{"compound": "Cl6Cs2HgPd (100) surface", "space_group": "I4/mmm, #139", "system": "14.8 Å film", "method": "PET-OMAD-S+D3(BJ) (machine-learned potential)", "surface energy γ [J/m2]": 0.35}
{"compound": "Ir8Pt (100) surface", "space_group": "I4/mmm, #139", "system": "16.3 Å film", "method": "PBEsol", "surface energy γ [J/m2]": 3.35}
{"compound": "CuHfP2 (101) surface", "space_group": "P4/nmm, #129", "system": "9.9 Å film", "method": "WC", "surface energy γ [J/m2]": 1.56}
{"compound": "AuInSe3Sn (110) surface", "space_group": "Cmcm, #63", "system": "11.5 Å film", "method": "r2SCAN", "surface energy γ [J/m2]": 0.34}
{"compound": "MoPt5 (010) surface", "space_group": "Cmmm, #65", "system": "11.8 Å film", "method": "mBEEF", "remark": "doubtful: it includes the strain energy of another functional's geometry", "surface energy γ [J/m2]": 1.69}
{"compound": "Co5Ir2 (11-20) surface", "space_group": "R-3m, #166", "system": "6.5 Å film", "method": "optB88-vdW", "remark": "doubtful: it includes the strain energy of another functional's geometry", "surface energy γ [J/m2]": 2.83}
{"compound": "HfTe (11-20) surface", "space_group": "P-6m2, #187", "system": "7.4 Å film", "method": "LDA", "remark": "doubtful: it includes the strain energy of another functional's geometry", "surface energy γ [J/m2]": 1.26}
{"compound": "BaPdCuSb2", "space_group": "P4/nmm", "system": "(100) surface, 9.3 Å film", "method": "HSE06", "remark": "doubtful: it includes the strain energy of another functional's geometry", "surface energy γ [J/m2]": 0.67}
{"compound": "Bi2CuTi4 (101) surface", "space_group": "I4/mcm, #140", "system": "10.9 Å film", "method": "optPBE-vdW", "remark": "doubtful: it includes the strain energy of another functional's geometry", "surface energy γ [J/m2]": 1.41}
{"compound": "Ca2Ni2Zn (100) surface", "space_group": "Immm, #71", "system": "6.1 Å film", "method": "HSE06", "remark": "doubtful: it includes the strain energy of another functional's geometry", "surface energy γ [J/m2]": 0.94}
{"compound": "Fe4Si2Zr (001) surface", "space_group": "P42/mnm, #136", "system": "3.7 Å film", "method": "PBEsol", "surface energy γ [J/m2]": 2.72}
{"compound": "CuHfPt2 (100) surface", "space_group": "I4/mmm, #139", "system": "5.9 Å film", "method": "r2SCAN+SOC", "remark": "doubtful: it includes the strain energy of another functional's geometry", "surface energy γ [J/m2]": 2.42}